ordered Mg0.5Zn0.5Se0.5Te0.5 (Pmm2), +1.5% (001) biaxial strain, out-of-plane dimension fixed / PET-OMat-S (machine-learned potential) / lowest Γ-point phonon frequency excluding acoustic modes (imaginary reported as negative) 59.89 cm^-1
Si5C4Ge (R3m) / GFN1-xTB (tight binding) / lowest Γ-point phonon frequency excluding acoustic modes (imaginary reported as negative) 52.79 cm^-1
Bi3SbSe3Te3 (R3m) / PET-MAD-S 1.6+D3(BJ) (machine-learned potential) / lowest Γ-point phonon frequency excluding acoustic modes (imaginary reported as negative) 17.10 cm^-1
omega-Ta (P6/mmm) / rev-vdW-DF2 / lowest Γ-point phonon frequency excluding acoustic modes (imaginary reported as negative) -111.9 cm^-1
TiWSi2 (Pmm2) / DFT (LDA) / lowest Γ-point phonon frequency excluding acoustic modes (imaginary reported as negative) 177.0 cm^-1
LiInO2 (P-6m2) / DFT-PBE / lowest Γ-point phonon frequency excluding acoustic modes (imaginary reported as negative) 172.8 cm^-1
ordered Si0.5Ge2.5N4 (Pm), uniaxial [001] strain of +0.75% / PET-OMat-S (machine-learned potential) / lowest Γ-point phonon frequency excluding acoustic modes (imaginary reported as negative) 114.3 cm^-1
Pb2TiTaO6 (P4/mmm) / SevenNet-l3i5 (machine-learned potential) / lowest Γ-point phonon frequency excluding acoustic modes (imaginary reported as negative) 23.35 cm^-1
Ga2NAs (P-4m2), [100]–[001] shear strain: +1.12% / DFT-PBEsol / lowest Γ-point phonon frequency excluding acoustic modes (imaginary reported as negative) 101.0 cm^-1
W2NiPt (Pmm2) / EAM (force field) / lowest Γ-point phonon frequency excluding acoustic modes (imaginary reported as negative) 27.24 cm^-1
ordered IrPdGe0.25Si1.75 (Pm) / PET-OMat-S (machine-learned potential) / lowest Γ-point phonon frequency excluding acoustic modes (imaginary reported as negative) 59.11 cm^-1
CdGeO3 (R-3c), +2% (0001) biaxial strain / DFT-PBEsol / lowest Γ-point phonon frequency excluding acoustic modes (imaginary reported as negative) 70.17 cm^-1
AgBPb (P6_3/mmc) / DFT (LDA) / lowest Γ-point phonon frequency excluding acoustic modes (imaginary reported as negative) -227.2 cm^-1
Cs2AuPBr6 (P4/mmm) / PET-OMAD-S (machine-learned potential) / lowest Γ-point phonon frequency excluding acoustic modes (imaginary reported as negative) -74.05 cm^-1
layered LiCoO2 (R-3m) / DFT-PBE / lowest Γ-point phonon frequency excluding acoustic modes (imaginary reported as negative) 223.6 cm^-1
Ti2NBr (P-6m2), +1% (0001) biaxial strain / PET-OMat-S (machine-learned potential) / lowest Γ-point phonon frequency excluding acoustic modes (imaginary reported as negative) 168.5 cm^-1
trigonal Te (P3_221), at 1.5 GPa / PBE+D3(BJ) / lowest Γ-point phonon frequency excluding acoustic modes (imaginary reported as negative) 80.62 cm^-1
Ba2BiTaS6 (Fm-3m) / DFT-PBEsol / lowest Γ-point phonon frequency excluding acoustic modes (imaginary reported as negative) -113.2 cm^-1
perovskite-type RbNbO3 (Amm2), uniaxial [001] strain of -2.4% / DFT-PBEsol / lowest Γ-point phonon frequency excluding acoustic modes (imaginary reported as negative) -146.6 cm^-1 / mean electronic dielectric constant ε∞ 5.688 / static refractive index n(0) averaged over directions 2.385
SnBi (I-4m2) / DFT-r2SCAN / lowest Γ-point phonon frequency excluding acoustic modes (imaginary reported as negative) 45.06 cm^-1
InLiO (P4/mmm), -2.25% biaxial strain in the (001) plane, other dimensions held / SevenNet-l3i5 (machine-learned potential) / lowest Γ-point phonon frequency excluding acoustic modes (imaginary reported as negative) 123.3 cm^-1
ScGaO3 (Cm) / DFT-PBE / lowest Γ-point phonon frequency excluding acoustic modes (imaginary reported as negative) 55.79 cm^-1
RuIr2VO8 (Cmm2) / PET-OMat-S (machine-learned potential) / lowest Γ-point phonon frequency excluding acoustic modes (imaginary reported as negative) 169.4 cm^-1
PbMgSeTe (R3m) / DFT (LDA) / lowest Γ-point phonon frequency excluding acoustic modes (imaginary reported as negative) 36.13 cm^-1